According to HSE06, of the electrons alone, at long wavelengths, CaB2S4 [R-3] has a birefringence of 0.395 and a refractive index of 2.067.

According to r2SCAN, of the electrons alone, TlI3 [R-3m] has a birefringence of 1.223 and a refractive index of 2.680.

Experiment gives GaS (P63/mmc) a refractive index of 2.715 (at 633 nm). According to r2SCAN, of the electrons alone, at long wavelengths, beta-GaS [P63/mmc] has a birefringence of 0.325 and a refractive index of 2.421.

According to r2SCAN, of the electrons alone, at long wavelengths, ordered Cs₀.₅Li₀.₅Cl [P4/nmm] has a birefringence of 0.017 and a refractive index of 1.608.

According to r2SCAN, of the electrons alone, at long wavelengths, SrThN2 [R-3m] has a birefringence of 0.239 and a refractive index of 2.631.

According to HSE06, of the electrons alone, at long wavelengths, CsNbWO₆ [Imma] has a birefringence of 0.013 and a refractive index of 2.179.

At the r2SCAN, of the electrons alone, at long wavelengths level, MoP₂H [R3̄m] shows a birefringence of 1.664 and a refractive index of 3.900.

According to r2SCAN, of the electrons alone, at long wavelengths, CsPb₂ClF₄ [R3̄m] has a birefringence of 0.043 and a refractive index of 1.748.

At the r2SCAN, of the electrons alone level, Hg(SCN)Cl [Pnma] shows a birefringence of 0.409 and a refractive index of 1.949.

At the r2SCAN, of the electrons alone, at long wavelengths level, SnGeTeI2 [P3m1] shows a birefringence of 1.066 and a refractive index of 3.508.

According to r2SCAN, of the electrons alone, at long wavelengths, rubidium tetrathiotungstate (Rb₂WS₄) [Pnma] has a birefringence of 0.057 and a refractive index of 1.981.

According to r2SCAN, of the electrons alone, at long wavelengths, YAgSe₂ [P3̄m1] has a birefringence of 0.028 and a refractive index of 2.939.

At the HSE06, of the electrons alone, at long wavelengths level, GaGeSiP [R3m] shows a birefringence of 0.065 and a refractive index of 3.300.

According to r2SCAN, of the electrons alone, at long wavelengths, tetragonal thallium indium ditelluride [I4/mcm] has a birefringence of 0.190 and a refractive index of 3.350.

According to r2SCAN, of the electrons alone, at long wavelengths, NaAuTe [Cmme] has a birefringence of 1.141 and a refractive index of 2.596.

At the HSE06, of the electrons alone, at long wavelengths level, half-Heusler lithium zinc arsenide [F4̄3m] shows a birefringence of 0.000 and a refractive index of 3.120.

According to r2SCAN, of the electrons alone, at long wavelengths, CsLiPb₂Te₃ [R3m] has a birefringence of 0.673 and a refractive index of 3.081.

At the r2SCAN, of the electrons alone, at long wavelengths level, RbZrCl5 [C2/m] shows a birefringence of 0.010 and a refractive index of 1.796.

According to r2SCAN, of the electrons alone, LiH2SeI [Pmma] has a birefringence of 0.265 and a refractive index of 1.927.

According to r2SCAN, of the electrons alone, AuVO₃ [C2/m] has a birefringence of 0.350 and a refractive index of 2.549.

At the r2SCAN, of the electrons alone, at long wavelengths level, fischesserite (Ag₃AuSe₂) shows a birefringence of 0.000 and a refractive index of 3.653.

At the r2SCAN, of the electrons alone, at long wavelengths level, thorium oxytelluride (ThOTe) [P4/nmm] shows a birefringence of 0.249 and a refractive index of 3.124.

At the HSE06, of the electrons alone, at long wavelengths level, Hg₂WTe₂O₈ [C2/c] shows a birefringence of 0.231 and a refractive index of 1.733.

According to r2SCAN, of the electrons alone, MgBe2Br6 [C2/m] has a birefringence of 0.046 and a refractive index of 1.841.